Calculated properties

Q: What does DFT (LDA) give for a sheet of CdSiSeTe2 (R3m) (1 layer)?
A: The electronic DOS in a window of about ±0.2 eV centered on the Fermi energy is 0.341 states/eV per atom.